Computed values

- a free-standing (011) film of 6 cation layers cut from polar orthorhombic (Pca21) Hf0.5Zr0.5O2, polar axis c, Hf and Zr in alternate planes, bare: r²SCAN on r²SCAN+rVV10 geometries (remark: not checked against measurements; it may have no barrier to the lower form; only metastable) vacuum level at the polarization's positive face minus that at its negative face -0.68 eV
- freestanding (111)-oriented ZrO₂ thin film 6 cation layers thick, cut from the ferroelectric orthorhombic Pca2_1 phase, polar axis c, 1×2 cell, with 2 × (OH⁻ added on the positive face and H⁺ added on the negative face) per 92 Å² cell: PBEsol on r²SCAN+rVV10 geometries (remark: not checked against measurements; sensitive to the arrangement of H) vacuum level at the polarization's positive face minus that at its negative face 0.23 eV
- freestanding (011)-oriented HfO₂ thin film 7 cation layers thick, cut from the ferroelectric orthorhombic Pca2_1 phase, polar axis c, bare: HSE06 on r²SCAN+rVV10 geometries (remark: not checked against measurements; it may have no barrier to the lower form; only metastable) vacuum level at the polarization's positive face minus that at its negative face -2.20 eV